Computed values

We ran PBEsol on trigonal BaSr<sub>2</sub>TiSn<sub>2</sub>O<sub>9</sub> (P-3m1) (remark: doubtful: it includes the strain energy of another functional's geometry) and found that its excess enthalpy over a mechanical mixture of P-3m1 BaSr<sub>2</sub>Ti<sub>3</sub>O<sub>9</sub> and P-3m1 BaSr<sub>2</sub>Sn<sub>3</sub>O<sub>9</sub> is -2.780 meV per atom.